First-principles data

* tetragonal As2 Ge1 Sn1 Te4 Ti4 [#121], P = 1.5 GPa: rVV10 atomic volume 21 A^3/atom
* orthorhombic Hf1 N2 Ti3 [#38]: SevenNet-l3i5 (machine-learned potential) minimum optical phonon frequency ω$_{min}$ at the Γ point (imaginary modes negative) -34.11 1/cm
* LiGaTe2 [R-3m]: r2SCAN room-temperature resistivity 307 uOhm cm
* tetragonal Al5 As3 P2 [#119]: HSE06 (remark: doubtful) CBM effective mass 0.32 m₀